DFT results

## O-precovered Ru(0001) (0.25 ML, hcp sites, 2×2), surface Ru atom (bonded to O and 9 Ru, and to O of the adsorbate; 1.1 Å below the adsorbate-free surface's top heavy atom; one of 2 alike) beside intact adsorbed O2, at a coverage of 0.99/nm²
r²SCAN on r²SCAN+rVV10 geometries results
remark: at best metastable, as a reacted form is lower
Bader charge of Ru (ground state): 0.41 e
Bader charge of Ru (with the core hole, counting its charge): 0.09 e

## pristine RuAl (110) facet, surface Ru atom (bonded to 6 Al and 4 Ru, and to 2 C and Ni of the adsorbate; 0.2 Å above the adsorbate-free surface's top heavy atom; one of 2 alike) beside intact adsorbed NiCp2, at a coverage of 1.00/nm²
r²SCAN on r²SCAN+rVV10 geometries results
remark: partly dissociated, with a bond stretched by over 18%
Bader charge of Ru (ground state): -1.35 e
Bader charge of Ru (with the core hole, counting its charge): -1.27 e